Calculated properties

At the r²SCAN+rVV10 and r²SCAN level, GeSe4Sr3 (Pmm2) shows an elastic constant C11 of 84.1 GPa, an elastic constant C12 of 15.8 GPa, an elastic constant C13 of 40.2 GPa, an elastic constant C22 of 109 GPa, an elastic constant C23 of 14.0 GPa and an elastic constant C33 of 78.8 GPa. According to r²SCAN and HSE06, MgNd2O6Ru (P21/c) has a static dielectric constant ε0 of 17.1. At the DFT-r2SCAN level, B3Ca4NaO9 (Ama2) shows an elastic constant C44 of 44.2 GPa, an elastic constant C55 of 22.2 GPa and an elastic constant C66 of 45.2 GPa. According to r²SCAN+U, AgCoO2 (P63/mmc) has an rms displacement of Ag along c at 298 K of 0.065 Å, an rms thermal displacement of Ag atoms normal to the c axis at 298 K of 0.080 Å, an rms displacement of Co along c at 298 K of 0.058 Å, an rms thermal displacement of Co atoms normal to the c axis at 298 K of 0.052 Å, an rms displacement of O along c at 298 K of 0.066 Å and an rms thermal displacement of O atoms normal to the c axis at 298 K of 0.066 Å. At the r²SCAN+rVV10 and r²SCAN level, W2MoSe2S4 (P3m1) shows a strongest IR peak position of 294 cm^-1, an IR intensity of the most intense mode of 96.6 km/mol, a sum of infrared (IR) band intensities of 116 km/mol and a highest infrared-active longitudinal optical mode frequency of 435 cm^-1. According to r²SCAN+rVV10, ordered Ba0.5Ca0.5S (R-3m) (T = 300 K) has an upper cut-off frequency enclosing 50% of the integrated spectral thermal conductivity κ(ω) for 100 nm grains of 74 cm^-1 and an upper cut-off frequency enclosing 90% of the integrated spectral thermal conductivity κ(ω) for 100 nm grains of 181 cm^-1. According to DFT-r2SCAN, HfMg6S8 (Fm-3m) has a vibrational Helmholtz free energy at 50 K of 41 meV per atom, a vibrational Helmholtz free energy at 100 K of 39 meV per atom, a vibrational Helmholtz free energy at 200 K of 26 meV per atom, a vibrational Helmholtz free energy at 298 K of 3 meV per atom, a vibrational Helmholtz free energy at 600 K of -108 meV per atom and a vibrational Helmholtz free energy at 1000 K of -315 meV per atom. At the DFT-r2SCAN level, BBaS3 (P1) (remark: signs depend on the cell's orientation) shows a second-order nonlinear coefficient d14 of -2.05 pm/V, a second-order nonlinear coefficient d13 of -1.54 pm/V, a second-order nonlinear coefficient d11 of -0.92 pm/V and a second-order nonlinear coefficient d33 of 0.84 pm/V. At the DFT-r2SCAN level, CaGe2MgO6 (C2/c) shows a single-axis rms displacement u_rms (Ca, 298 K) of 0.084 Å, a single-axis rms displacement u_rms (Mg, 298 K) of 0.092 Å, a single-axis rms displacement u_rms (Ge, 298 K) of 0.068 Å and a single-axis rms displacement u_rms (O, 298 K) of 0.085 Å. According to r²SCAN and HSE06, F3ORu (P212121) has a maximum thickness-shear electromechanical coupling coefficient k² of 0.6 %, a largest thin-film piezoelectric coefficient e31,f of 0.23 C/m2 and an energy-harvesting figure of merit FOM_max of 0.4 GPa. At the DFT-r2SCAN level, Mg6SiSn2 (Immm) (T = 600 K) shows a median mean free path (MFP) of heat-conducting phonons of 24 nm, a median phonon group velocity (heat-carrying modes) of 2.8 km/s and a thermal-conductivity-weighted median phonon lifetime of 8.0 ps. According to r²SCAN and r²SCAN+rVV10, Cu2RbTaTe4 (Ama2) has an electronic part of the relative permittivity (εel) of 6.90, a lattice contribution to the permittivity ε_latt of 2.69, a refractive index n of 2.63, a double refraction of 0.212, an electronic zero-frequency reflectivity R(0) of 0.201 and an electronic contribution to the polarizability of 39.1 Å³ per formula unit.